Calculated properties

r2SCAN predicts that ZrFe6Ge4Si2 (#191) (remark: doubtful: this method may have relaxed the cell to another structure than the given one) has an average volume per atom of 14 A^3/atom.

r2SCAN+rVV10 gives CoMnO2F2 (Cmmm) (on the lattice of CrMnO2F2) a mean nearest-neighbour (NN) spacing of 1.931 Å and an average distance from the Co site to its 6 nearest neighbors of 1.972 Å.

r2SCAN predicts that CaYSe2 (#166) ((0001) biaxial strain, ε∥ = +4.5%, ε⊥ = 0) has a theoretical band gap Eg of 0.0 eV.

r2SCAN predicts that Sc8Ru6CoRh (Cmmm) (+4.5% uniaxial strain along [010]) has a lattice parameter along the a axis of 6.306 Å, a unit-cell edge length b of 13.33 Å, a length of lattice vector c of 6.311 Å, a D_calc of 7.063 g/cm³, a mean nearest-neighbour (NN) spacing of 2.777 Å and a minimum first-shell distance around Ru of 2.772 Å.

PBEsol predicts that half-Heusler ZrPtPb has a ΔEf of -0.8 eV/atom.

r2SCAN gives Cd3Hg2Zn3S8 (#156) (uniaxial strain ∥ [0001]: -0.5%) a hole effective mass (harmonic mean over directions) of 0.390 m_0, an elastic strain energy of 0.185 meV/atom and an applied uniaxial stress (σ > 0 for tension) of -0.438 GPa.

PET-OMat-S (machine-learned potential) predicts that MnFe3 (#166) (uniaxial strain ∥ [0001]: -1.2%) has an average volume per atom of 11 A^3/atom.

r2SCAN gives Co4Ga3Al (#166) a lattice parameter along the a axis of 4.014 Å, a length of lattice vector c of 19.66 Å, a D_calc of 8.566 g/cm³, a mean nearest-neighbour (NN) spacing of 2.447 Å, a minimum first-shell distance around Co of 2.438 Å and a longest Co bond length in the first coordination shell of 2.480 Å.

r2SCAN+rVV10 predicts that WTe3 (#63) (using the NbTe3 cell parameters) has a mean density of states in a window of roughly ±0.2 eV centred on EF of 0.473 states/eV per atom, a Voigt–Reuss–Hill shear modulus of 21.86 GPa, a Young's modulus E in the Hill approximation of 54.35 GPa and a ν_VRH of 0.243.

GW (G₀W₀@r2SCAN) gives PbN3Br (#11) (using the PbN3Cl cell parameters) a lowest photon energy hν with α ≥ 10 μm⁻¹ of 4.457 eV, a reflectivity at 589 nm of 16.90 %, an index of refraction n for 589 nm light of 2.396, an extinction coefficient k at 589 nm of 0.000, an index of refraction n for 193 nm light of 2.270 and an extinction coefficient k at 193 nm of 1.728.

PBEsol gives Cs2TiI6 (Fm-3m) (remark: doubtful) an average ε∞ of 6.155 and an isotropically averaged refractive index n(λ → ∞) of 2.481.

DD-RSH-CAM predicts that Cs2Ag3I2Br3 (C2/m) has a theoretical band gap Eg of 4.8 eV.